With DFT-PBEsol, we obtain for Sr2GeTe5 (space group Cm) a mean bond length at the Sr site for 10-fold coordination of 3.623 Å.